Ir2Rh2Cu (Cm, no. 8) was studied in r2SCAN meta-GGA, where its mean distance from Ir to its 12 nearest neighbours equals 2.674 Å and its mean distance from Rh to its 12 nearest neighbours equals 2.677 Å.